Calculated properties

rev-vdW-DF2 gives the surface step Al(C2H5)2* + NiCl2* → Al(C2H5)2Cl* + NiCl* on the aluminum-terminated (10-11) face of Ni2Al3 (remark: the saddle is only one stage's, and another may be higher; DFT didn't follow the whole path) a TS Ni···Cl distance (bond cleavage) of 2.35 Å, an Al-Cl bond length in the transition state (forming bond) of 3.21 Å, a magnitude of the imaginary frequency at the transition state in the rigid-slab approximation of 44 cm-1 and a zero-point vibrational energy correction to the forward reaction barrier of 0.00 eV.
harmonic transition-state theory on optB88-vdW//rev-vdW-DF2 predicts that the reaction Ti(N(CH3)2)2Cl2* + Si* → Ti(N(CH3)2)2Cl* + SiCl* on Si/Ti-terminated Ti5Si3(0001) (remark: the same calculation in rev-vdW-DF2 missed its lab check on barriers; the program warned about an electronic state; the barrier may be far too high, as the path may not begin at the reactant's lowest pose; only an estimate, as no saddle converged) has a log10 of the forward rate constant in s⁻¹ at 200 °C, per site at unit coverages of 2.9, a log10 of the forward rate constant in s⁻¹ at 300 °C, per site at unit coverages of 4.7, a log10 of the forward rate constant in s⁻¹ at 400 °C, per site at unit coverages of 5.9 and a common logarithm of the rate constant of the back reaction in s⁻¹ per site, at 300 °C and unit coverages of 4.8.
binary-encounter-Bethe (BEB) theory on G0W0 levels//ωB97X-D3(BJ) predicts that gaseous CHI3 (name: triiodomethane) (remark: not checked against measurements) has an electron kinetic energy at the ionisation cross-section peak (E_peak) of 54 eV.
r2SCAN+rVV10 gives the reaction Ge-Se + NH3 → Ge-NH2 + H-Se of one molecule with one Ge-Se bond in glassy GeSe2 (with the unreacted molecule near a typical 2.35 Å bond between the Ge to be attacked (4 Se neighbors) and the leaving Se (2 Ge neighbors, bond angle 107°)) (remark: a learned potential made the glass) a q_Bader(attacked Ge) of 0.98 e, a Bader charge of the leaving selenium of -0.47 e, a Bader effective charge of the N atom originating from the molecule of -1.23 e and an atoms-in-molecules (AIM) net charge of the transferred hydrogen of 0.41 e.